DFT results

[rev-vdW-DF2//r2SCAN+rVV10] chlorinated (-111) face of monoclinic-phase HfO2 with 2.3 singly coordinated and 6.9 bridging Cl ligands per nm², reaction Cl* + RuO4 → RuO4Cl* (bound by one of its O in the place of that Cl), 1.31 nm² supercell (remark: r2SCAN+rVV10 missed its lab check on barriers; includes the strain of a crowded layer): activation barrier from the adsorbed state = 1.13 eV, E_TS − E(separated reactants) = 0.85 eV